DFT results

SrAgAuSiTe3Se [P1, No. 1]
functional: DFT-r2SCAN
remark: doubtful: the cell and its end members may not have kept one structure
ΔE_mix vs. P1 SrAg2SiTe3Se and P1 SrAu2SiTe3Se: -2.045 meV per atom